Simulation summary

AlAs (aluminum arsenide) in F4̄3m, recoiling As atom, PKA coordinated by 4 Al, 144-atom supercell, 0 K, recoil direction [1 0.08 0.09], 55° from the direction to a bonded neighbor, impact parameter 1.5 Å with the Al atom 4.5 Å ahead by r2SCAN molecular dynamics (remark: not checked against measurements) → stored energy E_stored of the relaxed displacement damage from a primary knock-on atom of 14.3 eV 7.83 eV